DFT results

Within DD-RSH-CAM with spin-orbit coupling, TlOCN (space group Ima2) is found to have a calculated excess of the least direct gap over the band gap by DD-RSH-CAM of 0.00 eV.
GeOF2 (space group Pnma) was studied in DD-RSH-CAM with spin-orbit coupling, where its calculated excess of the least direct gap over the band gap by DD-RSH-CAM equals 0.00 eV.
Ba3Cd2As2S2 (space group R-3m) was studied in DD-RSH-CAM with spin-orbit coupling, where its calculated excess of the least direct gap over the band gap by DD-RSH-CAM equals 0.01 eV.
Within DD-RSH-CAM with spin-orbit coupling, BeWO4 (space group Pm-3n) is found to have a calculated excess of the least direct gap over the band gap by DD-RSH-CAM of 0.00 eV.
V2W8Mo2O35 (space group P-1) was studied in DD-RSH-CAM with spin-orbit coupling, where its calculated excess of the least direct gap over the band gap by DD-RSH-CAM equals 0.27 eV.
SrY2Ga2O5S2 (space group I4/mmm) was studied in DD-RSH-CAM with spin-orbit coupling, where its calculated excess of the least direct gap over the band gap by DD-RSH-CAM equals 0.00 eV.
Mg2SeS (space group P-4m2) was studied in DD-RSH-CAM with spin-orbit coupling, where its calculated excess of the least direct gap over the band gap by DD-RSH-CAM equals 0.00 eV.
Cs2AgScCl6 (space group Fm-3m) was studied in DD-RSH-CAM with spin-orbit coupling, where its calculated excess of the least direct gap over the band gap by DD-RSH-CAM equals 0.07 eV.
Zn3WN4 (space group Pmn21) was studied in DD-RSH-CAM with spin-orbit coupling, where its calculated excess of the least direct gap over the band gap by DD-RSH-CAM equals 0.24 eV.
Within DD-RSH-CAM with spin-orbit coupling, Sc2IF5 (space group P4/mbm) is found to have a calculated excess of the least direct gap over the band gap by DD-RSH-CAM of 0.00 eV.
NaNdSe2 (space group R-3m) was studied in DD-RSH-CAM (remark: 4f levels left out), where its calculated excess of the least direct gap over the band gap by DD-RSH-CAM equals 0.81 eV.
Within DD-RSH-CAM, Al4SiC4 (space group P63mc) is found to have a calculated excess of the least direct gap over the band gap by DD-RSH-CAM of 0.74 eV.
Within DD-RSH-CAM with spin-orbit coupling, MgPdTeO6 (space group P-31c) is found to have a calculated excess of the least direct gap over the band gap by DD-RSH-CAM of 0.04 eV.
Within DD-RSH-CAM with spin-orbit coupling, Al4Sb3As (space group P-43m) is found to have a calculated excess of the least direct gap over the band gap by DD-RSH-CAM of 0.16 eV.
B10O9N4 (space group Amm2) was studied in DD-RSH-CAM, where its calculated excess of the least direct gap over the band gap by DD-RSH-CAM equals 0.00 eV.
Within DD-RSH-CAM, AlP (space group Fd-3) is found to have a calculated excess of the least direct gap over the band gap by DD-RSH-CAM of 0.10 eV.